DFT results

| crystal | symmetry | case | theory | remark | result |
|---|---|---|---|---|---|
| am-In<sub>2</sub>O<sub>3</sub> | - | In atom (bonded to 6 O; 3.26 Å from the defect) at interstitial H (charge -1; as H on metal; nearest metals In at 1.8 Å, In at 2.0 Å, In at 2.8 Å, In at 3.2 Å and In at 3.3 Å) | r2SCAN | not checked against measurements; a learned potential made the glass; usually not the lowest form at this charge; without the cell's charged background, about 0.2 eV higher per unit of positive charge; with the core hole its sign may differ | initial-state ΔBE(In 1s) vs. the In mean in the defect-free film 0.35 eV; initial-state indium 1s core-electron binding energy minus that of the same atom without the defect 0.08 eV |
| α-quartz SiO2 | P3221 | interstitial Ir, net spin 1 μB at charge 0 and 0 μB at charge -1 | DD-r2SCAN | such values missed their lab check | vertical emission energy for radiative electron capture at charge state 0 1.97 eV; Franck-Condon photoionization energy for electron release from charge -1 4.64 eV; classical (Franck-Condon) emission energy for radiative hole capture at charge -1 5.94 eV; vertical excitation energy from the VBM to the defect level, initial charge state 0 8.61 eV |
| polar orthorhombic (Pca21) ZrO2 with Gd on 6.25% of the cation sites and Nb on 6.25% of the cation sites | - | stress-free, one quasi-random Zr28Gd2Nb2O64 cell, uniform polarization reversal with the polar and spacer layers swapping roles | HSE06 on r2SCAN+rVV10 geometries | not checked against measurements | switching barrier E<sub>b</sub> 28.7 meV per formula unit |
| baddeleyite (ZrO<sub>2</sub>) | - | Cu<sub>Zr</sub> center, charge 0, spin 1/2, about C1 symmetry, nucleus: Zr with 7 O at 2.04 to 2.27 Å, 4.74 Å from the atom with the most spin | DD-PBE0 on HSE06 geometries | hardly checked against measurements for such a metal; the isotropic part lacks core polarization | ⁹¹Zr anisotropic hyperfine coupling constant b (A∥ = a + 2b) -0.70 MHz |
| Si-Si scission by H2O(l) (Si model cluster: Si(SiH<sub>3</sub>)F<sub>2</sub>-SiH<sub>3</sub>) | - | model with 3 extra explicit waters, reacting associatively in pure water | PBE0-D3(BJ)/SMD//B3LYP-D4 | this method missed its lab check; the change with temperature is unreliable | base-10 logarithm of the per-bond Eyring rate (s⁻¹) in neat water at 80 °C 0.1; base-10 logarithm of the per-bond Eyring rate (s⁻¹) in neat water at 160 °C 0.9 |
| Zn-Si co-doped wurtzite GaN with 8.33% Zn and 8.33% Si on the cation sites | - | fully relaxed, single Ga<sub>40</sub>Zn<sub>4</sub>Si<sub>4</sub>N<sub>48</sub> SQS | r2SCAN | not checked against measurements | unit-cell edge length a 3.169 Å; c lattice parameter 5.168 Å |
| bare RuAl(110) surface | - | S atom (bonded to 2 O, and to 2 Ru of the surface) of intact adsorbed SO2, adsorbed at an areal density of 1.00/nm² | r2SCAN ΔSCF on r2SCAN+rVV10 geometries | its lab check passed, but had no case like this | S 2p3/2 binding energy (referenced to the Fermi level, calibrated to one measured line) 164.95 eV |
| non-polar orthorhombic (Pbcn) Hf0.5Zr0.5O2 with Co on 3.12% of the cation sites and compensating vacancies on 1.56% of the O sites | - | stress-free, one quasi-random Zr16Hf15CoO63 cell | r2SCAN+rVV10 | - | volume per cation 36.40 Å^3; M<sub>tot</sub> per cell (spin only, FM start) 3 Bohr magnetons |
| amorphous In-Ga-Zn-O (In:Ga:Zn = 3:1:1) | - | In atom (with a share of the trapped electrons; neighbours O at 2.17, 2.17, 2.18 and 2.40 Å; nearest metal Zn at 2.75 Å; 1.66 Å from the defect) at an O vacancy (charge 0; the missing O was bonded to 2 In and 2 Zn; nearest metals In at 1.7 Å, Zn at 2.1 Å, In at 2.2 Å, Zn at 2.6 Å and Ga at 3.2 Å) | HSE06 ΔSCF on r2SCAN geometries | not checked against measurements; a learned potential made the glass | In 3d XPS binding energy shift vs. the mean over In atoms in the defect-free film -0.32 eV |
| free-standing (010) slab of polar orthorhombic (Pca21) HfO<sub>2</sub> with 4 cation layers | - | c-axis polarization, substitution of 2 F for one O on both sides of the slab (2 per side, cell area 26 Å²) | r2SCAN+rVV10 | not checked against measurements; it may have no barrier to the lower form; only metastable | average bond distance in metal layer 1 counting from the face with the higher vacuum energy 2.079 Å; average bond distance in metal layer 2 counting from the face with the higher vacuum energy 2.129 Å; average bond distance in metal layer 3 counting from the face with the higher vacuum energy 2.129 Å; average bond distance in metal layer 4 counting from the face with the higher vacuum energy 2.097 Å |
| a-InGaZnO<sub>4</sub> at a low density of 5.24 g/cm³ | - | In atom (bonded to 6 O; 3.08 Å from the defect) at interstitial H (charge +1; as a hydroxyl; nearest metals Ga at 2.4 Å, Zn at 2.4 Å, In at 3.1 Å, Ga at 3.3 Å and Ga at 3.3 Å) | r2SCAN | not checked against measurements; a learned potential made the glass; without the cell's charged background, about 0.2 eV higher per unit of positive charge; with the core hole its sign may differ | initial-state ΔBE(In 1s) vs. the In mean in the defect-free film -0.09 eV; initial-state indium 1s core-electron binding energy minus that of the same atom without the defect 0.07 eV |
| O vacancy with 2 Al in place of Zr and Hf beside it near the interface of orthorhombic Hf0.5Zr0.5O2(100) on amorphous SiO2 | - | in orthorhombic Hf<sub>0.5</sub>Zr<sub>0.5</sub>O<sub>2</sub>, 0.7 Å from interface 1 | r2SCAN | one site in one model; shallow levels aren't counted | stable charge across the gap of orthorhombic Hf0.5Zr0.5O2 0.00 e |
| anion dissociation (Al(CF<sub>3</sub>)Cl⁻ → Al(CF<sub>3</sub>) + Cl⁻, gas phase) | - | - | ωB97M-V//ωB97X-D3(BJ) | not checked against measurements | dissociation energy at 0 K 2.19 eV |
| Mg on Mo's site in free-standing monolayer 2H-MoTe2 | - | - | rev-vdW-DF2 | not checked against measurements | neutral defect formation energy referenced to hcp Mg and bcc Mo 2.21 eV |
| Nb<sub>5</sub>Ge<sub>3</sub> | P6<sub>3</sub>/mcm, no. 193 | cell and coordinates from the r²SCAN meta-GGA | LAK | - | a-axis ρ₀λ figure of merit in the constant-mean-free-path approximation 35.3 ×10⁻¹⁶ Ω m²; c-axis ρ₀λ figure of merit in the constant-mean-free-path approximation 20.7 ×10⁻¹⁶ Ω m²; ρλ product (constant mean free path, from the direction-averaged conductivity) 28.6 ×10⁻¹⁶ Ω m² |
| one Y adatom on freestanding monolayer h-BN with a ring vacancy of six atoms | - | - | rev-vdW-DF2 on r2SCAN+rVV10 geometries | the same calculation in r2SCAN+rVV10 missed its lab check | maximum binding energy over all sites, relative to the free atom (positive = bound) 8.01 eV; most favourable site energy, adatom on the perfect sheet taken as zero -7.44 eV |